At the RPBE level, diffusion of the interstitial O along the Σ9 (221)[1-10] symmetric tilt grain boundary in CsCl-type NiAl (remark: not checked against measurements) shows a segregation energy from the same defect in bulk NiAl (negative if bound) of -1.77 eV.
At the PBEsol level, diffusion of the Ni vacancy along the coincidence interface of NiAl(110) with Ru(0001) (coincidence lattice with 8:15 surface cells, θ = 30°, ε(Ru) = -0.2%, -2.2%) (remark: the same calculation in r2SCAN missed its lab check; an idealized interface) shows a segregation energy from the same defect in bulk NiAl (negative if bound) of -0.34 eV.